Calculated properties

We ran r2SCAN on Heusler Ni2MnSb and found that its modulus of rigidity (G) is 29 GPa and its E-modulus is 82 GPa. When K4MgI6 [Im-3m] is calculated with r2SCAN+rVV10, the modulus of rigidity (G) is 7 GPa and the E-modulus is 16 GPa. When Sc5Sb2 [Cmcm] is calculated with r2SCAN+rVV10, the modulus of rigidity (G) is 45 GPa and the E-modulus is 113 GPa. When Tl4SnSe4 [P21/c] is calculated with r2SCAN+rVV10, the modulus of rigidity (G) is 10 GPa and the E-modulus is 27 GPa. We ran r2SCAN+U on tokyoite (Ba2MnV2O8(OH)) and found that its modulus of rigidity (G) is 38 GPa and its E-modulus is 98 GPa. We ran r2SCAN on Hf2AlGe3 [Amm2] and found that its modulus of rigidity (G) is 83 GPa and its E-modulus is 203 GPa. We ran r2SCAN on Hf3TiC4 [Pm-3m] and found that its modulus of rigidity (G) is 191 GPa and its E-modulus is 455 GPa. When NbWB3 [Cmcm] is calculated with r2SCAN, the modulus of rigidity (G) is 220 GPa and the E-modulus is 537 GPa. When ScCrTeO6 [P-31c] is calculated with r2SCAN+U, the modulus of rigidity (G) is 97 GPa and the E-modulus is 246 GPa. We ran r2SCAN+U+rVV10 on alpha-gadolinium molybdate and found that its modulus of rigidity (G) is 33 GPa and its E-modulus is 87 GPa. We ran r2SCAN on Pb3Zn2O8 [C2/m] and found that its modulus of rigidity (G) is 39 GPa and its E-modulus is 105 GPa. We ran r2SCAN on NbPt6Ga [Fm-3m] and found that its modulus of rigidity (G) is 97 GPa and its E-modulus is 259 GPa. We ran r2SCAN on SrNiGe [Pnma] and found that its modulus of rigidity (G) is 28 GPa and its E-modulus is 72 GPa. When Mg2Ga2SeS4 [P-3m1] is calculated with r2SCAN+rVV10, the modulus of rigidity (G) is 27 GPa and the E-modulus is 67 GPa. We ran r2SCAN+rVV10 on silicon monoselenide (SiSe) [Pnma] and found that its modulus of rigidity (G) is 21 GPa and its E-modulus is 50 GPa. We ran r2SCAN on Heusler LiNi2Ge and found that its modulus of rigidity (G) is 46 GPa and its E-modulus is 124 GPa.